First-principles data

a single Co adatom on Cu(111) with Ge in a quarter of its top layer was studied in transition-state theory on RPBE with r2SCAN+rVV10's prefactor (remark: not checked against measurements; the added element's arrangement is assumed; the prefactor is assumed, and may be tenfold off), where its per-path rate constant for adatom exchange with a surface atom at 25 °C equals 3.1e+06 s⁻¹, its per-path rate constant for adatom exchange with a surface atom at 100 °C equals 4.6e+07 s⁻¹, its per-path rate constant for adatom exchange with a surface atom at 250 °C equals 1e+09 s⁻¹ and its per-path rate constant for adatom exchange with a surface atom at 400 °C equals 5.5e+09 s⁻¹.